| crystal | symmetry | functional | result |
|---|---|---|---|
| Sr3ScAs3 | Cmce | r2SCAN+rVV10 | average Bader volume of Sr 21.5 Å3; average Bader volume of Sc 12.1 Å3; average Bader volume of As 45.2 Å3 |
| Y4Bi3As | Cmmm | r2SCAN+rVV10 | shortest Y–As distance 2.99 Å; shortest Y–Bi distance 3.09 Å |
| AlPS4 | P222 | r2SCAN+rVV10 | electron band mass 2.30 m₀ |
| HgIrCl6 | C2 | r2SCAN+rVV10 | volume magnetization μ_0M 0.058 T; Fermi-level spin polarization -93 % |